DFT results

Compound & Space group & Method & Real part of the dielectric function at 633 nm & Im(ε) at 633 nm \\
\hline
orthorhombic Zn$_3$AuAg$_3$ & Cmmm & DFT-r2SCAN & -20 & 12 \\
monoclinic Au$_5$Cu$_2$Pd$_5$ & C2/m & DFT-r2SCAN & -8.6 & 17 \\